First-principles data

Crystal  Space group  Method  Average volume per atom [Å3/atom]
tetragonal Al₂CuSe₄  I4̄2m  r2SCAN meta-GGA  23
triclinic EuGe₁₆Te₃₁  P1  HSEsol  34
orthorhombic Sn₂GaIr  Cmce  r2SCAN meta-GGA  21
rhombohedral RuSn₁₆Ca₁₅O₄₈  R3  B3LYP  14
cubic Rh₄GeO₈  F4̄3m  HSE06 hybrid DFT  12
Bi3Sb2Br15  Cmc21  r²SCAN+rVV10  32
orthorhombic AlGa₂RbF₈  Cmme  r²SCAN+rVV10  14
triclinic CuTiO₃ (copper titanate)  P1̄  r²SCAN+U  11
La2CoHfO6  P21/c  r²SCAN+U  13
hexagonal InTc₃Lu₂  P6₃/mmc  r2SCAN meta-GGA  19
monoclinic Sn₂InCd₄Li₈SbTe₁₆  Pm  r²SCAN+rVV10  33
LiDyS2  R-3m  HSE06 hybrid DFT  20